Task: estimate the hybrid DFT (HSE06) result for the monoclinic Fe4ZnGa(010) surface (C2/m, No. 12) (d_slab = 6.0 Å) (remark: doubtful: it includes the strain energy of another functional's geometry).
Answer: specific surface energy 1.50 J/m^2

Task: estimate the SevenNet-l3i5 (machine-learned potential) result for the trigonal Ni7Cu2(11-20) surface (P-31m, No. 162) (d_slab = 6.4 Å).
Answer: specific surface energy 2.09 J/m^2

Q: What does hybrid DFT (HSE06) give for the (11-20) surface of La2PdCuGe2 (P-6m2) (6.4 Å film) (remark: doubtful: it includes the strain energy of another functional's geometry)?
A: The specific surface energy is 1.28 J/m^2.

Q: What does GAM give for the tetragonal CsRbCaCl4(100) surface (I4mm, No. 107) (d_slab = 8.0 Å) (remark: doubtful: it includes the strain energy of another functional's geometry)?
A: The specific surface energy is 0.19 J/m^2.

Q: What does DFT (PBEsol) give for the cubic Rb2WBr6(111) surface (Fm-3m, No. 225) (d_slab = 11.9 Å)?
A: The specific surface energy is 0.08 J/m^2.

Task: estimate the HISS result for the monoclinic BaTiO3(001) surface (C2/c, No. 15) (d_slab = 11.9 Å) (remark: doubtful: it includes the strain energy of another functional's geometry).
Answer: specific surface energy 0.62 J/m^2

Q: What does PET-MAD-S 1.6+D3(BJ) (machine-learned potential) give for the (10-10) surface of Sr2NH (R-3m) (5.4 Å film)?
A: The specific surface energy is 1.07 J/m^2.

Task: estimate the HSE12s result for the orthorhombic MgY3Ir3Zn2(010) surface (Amm2, No. 38) (d_slab = 6.1 Å) (remark: doubtful: it includes the strain energy of another functional's geometry).
Answer: specific surface energy 1.46 J/m^2

Task: estimate the r²SCAN+SOC result for the orthorhombic Pd3Ge(010) surface (Pnma, No. 62) (d_slab = 3.9 Å) (remark: doubtful: it includes the strain energy of another functional's geometry).
Answer: specific surface energy 1.62 J/m^2

Q: What does DFT (r2SCAN) give for the trigonal RbGeO6I(11-20) surface (P312, No. 149) (d_slab = 7.6 Å)?
A: The specific surface energy is 0.91 J/m^2.

Task: estimate the hybrid DFT (HSE06) result for the orthorhombic Sc2SbSe(001) surface (Pnma, No. 62) (d_slab = 20.2 Å) (remark: doubtful: it includes the strain energy of another functional's geometry).
Answer: specific surface energy 1.33 J/m^2

Task: estimate the DFT (r2SCAN) result for the (001) surface of CdTe (P42/mnm) (11.5 Å film).
Answer: specific surface energy 0.27 J/m^2

Task: estimate the PET-MAD-S 1.6 (machine-learned potential) result for the (010) surface of VHf3NbC5 (Imm2) (4.5 Å film).
Answer: specific surface energy 1.83 J/m^2

Task: estimate the DFT (LDA) result for the monoclinic ScOF(010) surface (d_slab = 7.7 Å) (remark: doubtful: it includes the strain energy of another functional's geometry).
Answer: specific surface energy 2.23 J/m^2

Task: estimate the DFT (PBEsol) result for the tetragonal LaFeCoB2(100) surface (I-4m2, No. 119) (d_slab = 7.3 Å).
Answer: specific surface energy 2.49 J/m^2

Task: estimate the DFT (PBEsol) result for the tetragonal MgInSnBi(110) surface (P4mm, No. 99) (d_slab = 7.3 Å).
Answer: specific surface energy 0.46 J/m^2